First-principles data

Within r2SCAN+rVV10, Y3RhSi3 in C2/m, no. 12 is found to have a magnetic moment of 0.0 Bohr magnetons per atom.
Within strained cells' stresses (r2SCAN), La3InAl2H18 in P-3, no. 147 (temperature: 300, bands: hse06, carriers: holes, doping: 19) is found to have a longitudinal (P-wave) modulus fed into AMSET of 116 GPa.
Within PBEsol, from the optical spectrum, Pd3Si in R-3c, no. 167 (wavelength: 633, thickness: 10) is found to have a plasma frequency ω_p of the free electrons of 2.11 eV.
RbAuP in C2/m, no. 12 was studied in r2SCAN+rVV10, where its lowest optical phonon frequency at Γ equals 58 cm^-1 and its highest zone-centre phonon wavenumber with the longitudinal-optical (LO) correction equals 385 cm^-1.
Within r2SCAN+rVV10, from the optical spectrum, trigonal BaSi2 in P-3m1 is found to have a plasma frequency ω_p of the free electrons of 3.58 eV.
Within r2SCAN+rVV10, Sc2Ni2Sn in P4/mbm, no. 127 is found to have a flat-surface absorptance averaged over the solar spectrum of 40 %, a −ε_1/ε_2 at 1550 nm of 0.22, a R at 1550 nm of 71 % and a reflectance contrast between polarisations at 1550 nm of 16 points.
ScAuAl in P-62m, no. 189 was studied in r²SCAN, where its E_f equals -0.8 eV/atom.
Within r²SCAN, CaTh3As4 in P4/mmm, no. 123 is found to have an E_f of -1.6 eV/atom.